Computed values

We ran PBEsol on CaCu5-type LaNi5 (remark: doubtful: the average over energy may be far from the value at the Fermi level itself, and can even change the other way) and found that its density of states within about 0.4 eV of the Fermi energy is 1.221 states/eV per atom. We ran PBEsol on a neutral selenium antisite on the antimony site (Se_Sb) (site 2 of 2) in Sc5Sb4Se (space group No. 71) (30-atom cell) and found that its density of states within about 0.4 eV of the Fermi energy is 0.345 states/eV per atom. When lead replacing platinum (Pb_Pt) in BaPtN (space group No. 131) (1 in 8) is calculated with HSE06, the density of states within about 0.4 eV of the Fermi energy is 0.320 states/eV per atom. We ran BEEF-vdW on FeCo3 (space group No. 166) and found that its density of states within about 0.4 eV of the Fermi energy is 1.101 states/eV per atom, its spin polarization near the Fermi level is -55.70 % and its largest atomic spin magnetic moment is 2.385 μB. When Ru3CoNi2Al6 (space group No. 139) is calculated with optB88-vdW, the density of states within about 0.4 eV of the Fermi energy is 0.274 states/eV per atom. When a neutral molybdenum monovacancy (V_Mo) in Hf2Mo3Cr (space group No. 166) (24-atom cell) is calculated with HSE06, the density of states within about 0.4 eV of the Fermi energy is 0.630 states/eV per atom. We ran r2SCAN+SOC on TiTaC (space group No. 160) and found that its density of states within about 0.4 eV of the Fermi energy is 0.600 states/eV per atom. When Cu2CdSiTe4 (space group No. 39) is calculated with LDA, the density of states within about 0.4 eV of the Fermi energy is 0.267 states/eV per atom. When a neutral calcium monovacancy (V_Ca) in Ca2CuN2 (space group No. 139) (25-atom cell) is calculated with HSE06, the density of states within about 0.4 eV of the Fermi energy is 0.458 states/eV per atom. We ran HSEsol on Sr2PtCu3Ge4 (space group C222) and found that its density of states within about 0.4 eV of the Fermi energy is 0.342 states/eV per atom. We ran HSEsol on CrCuAl2 (space group No. 123) and found that its density of states within about 0.4 eV of the Fermi energy is 0.305 states/eV per atom, its spin polarization near the Fermi level is 10.32 % and its largest atomic spin magnetic moment is 3.311 μB. When silver replacing rhodium (Ag_Rh) in CeRh2Si2 (space group No. 139) (1 in 10) is calculated with r2SCAN, the density of states within about 0.4 eV of the Fermi energy is 0.999 states/eV per atom, the spin polarization near the Fermi level is 28.39 %, the total spin moment ms of the cell is 2.71 μB and the largest atomic spin magnetic moment is 0.670 μB. We ran vdW-DF on a neutral Ta-on-Ti antisite in Hf2TiTaN (space group P4/mmm) (30-atom cell) and found that its density of states within about 0.4 eV of the Fermi energy is 0.728 states/eV per atom. When C14 Mg2Lu (space group P63/mmc) is calculated with MS-B86bl, the density of states within about 0.4 eV of the Fermi energy is 0.904 states/eV per atom. We ran PBEsol on a neutral iodine monovacancy (V_I) in a sheet of UNI (24-atom cell) and found that its density of states within about 0.4 eV of the Fermi energy is 1.515 states/eV per atom, its spin polarization near the Fermi level is 93.77 %, its total spin moment ms of the cell is 17 μB and its largest atomic spin magnetic moment is 1.567 μB. When Nb substituting for Hf in HfNiP (space group Pnma) (1 in 8) is calculated with r2SCAN, the density of states within about 0.4 eV of the Fermi energy is 0.460 states/eV per atom. When a neutral aluminum monovacancy (V_Al) (next to 6 Al, 3 Ta and 3 W) in Ta2WAlC2 (space group No. 156) (48-atom cell) is calculated with PBEsol, the density of states within about 0.4 eV of the Fermi energy is 0.346 states/eV per atom. We ran OFR2 on B substituting for C (3-fold site) in Y2Cr2C3 (space group C2/m) (1 in 12) and found that its density of states within about 0.4 eV of the Fermi energy is 0.616 states/eV per atom. We ran SOGGA on IrCoCu2Al6 (space group No. 156) and found that its density of states within about 0.4 eV of the Fermi energy is 0.294 states/eV per atom. When CoRh2Se2S2 (space group No. 74) is calculated with r2SCAN, the density of states within about 0.4 eV of the Fermi energy is 0.620 states/eV per atom. When Ti8FeCo7 (space group No. 65) (middle pair) is calculated with PBEsol, the density of states within about 0.4 eV of the Fermi energy is 1.021 states/eV per atom, the spin polarization near the Fermi level is 17.44 %, the total spin moment ms of the cell is 11.13 μB, the largest atomic spin magnetic moment is 0.910 μB and the energy change ΔE on forming the pair from isolated defects is 0.010 eV. We ran HSE06 on iodine replacing selenium (I_Se) in MgCu2SnSe4 (space group No. 111) (1 in 16) (remark: doubtful: the average over energy may be far from the value at the Fermi level itself, and can even change the other way) and found that its density of states within about 0.4 eV of the Fermi energy is 0.085 states/eV per atom. We ran TM on a neutral manganese antisite on the cobalt site (Mn_Co) in HfNbMnCo (space group No. 216) (32-atom cell) and found that its density of states within about 0.4 eV of the Fermi energy is 0.558 states/eV per atom, its spin polarization near the Fermi level is 43.93 %, its total spin moment ms of the cell is 6.971 μB and its largest atomic spin magnetic moment is 1.263 μB. When Y4FeGe8 (space group No. 25) is calculated with r2SCAN, the density of states within about 0.4 eV of the Fermi energy is 0.409 states/eV per atom, the spin polarization near the Fermi level is -15.85 % and the largest atomic spin magnetic moment is 2.144 μB. We ran WC on ScTi2Ir9 (space group No. 123) and found that its density of states within about 0.4 eV of the Fermi energy is 0.845 states/eV per atom. We ran LDA+U on rhodium replacing nickel (Rh_Ni) in NiAl2O4 (space group No. 141) (1 in 4) and found that its density of states within about 0.4 eV of the Fermi energy is 0.230 states/eV per atom, its spin polarization near the Fermi level is -22.56 %, its total spin moment ms of the cell is 8.745 μB and its largest atomic spin magnetic moment is 2.013 μB. We ran HSE06 on tantalum replacing niobium (Ta_Nb) (site 3 of 3) in Nb5Ru6Pt (space group No. 12) (1 in 10) (remark: doubtful: the cells may differ in a second way, such as a distortion that only some of them made, so their differences needn't come from the stated change) and found that its density of states within about 0.4 eV of the Fermi energy is 0.401 states/eV per atom. We ran SG4 on Co substituting for Pt (site 2 of 3) in ZrTi4Pt3Si8 (space group Pm) (1 in 6) and found that its density of states within about 0.4 eV of the Fermi energy is 0.599 states/eV per atom. When a neutral nitrogen monovacancy (V_N) in TiCrN (space group No. 129) (24-atom cell) is calculated with LDA, the density of states within about 0.4 eV of the Fermi energy is 0.577 states/eV per atom. We ran r2SCAN on Mg2Rh (space group No. 139) and found that its density of states within about 0.4 eV of the Fermi energy is 0.325 states/eV per atom. When a (100) slab of NaOsO3 (space group No. 62) (10.7 Å film) is calculated with PBEsol, the density of states within about 0.4 eV of the Fermi energy is 0.431 states/eV per atom. We ran r2SCAN+SOC on a neutral Ga vacancy in IrZnGa (space group P-62m) (27-atom cell) and found that its density of states within about 0.4 eV of the Fermi energy is 0.371 states/eV per atom.